Computed values

orthorhombic YInTe₂ (#38) / MS-PBEl / ΔEf: -1.0 eV atom⁻¹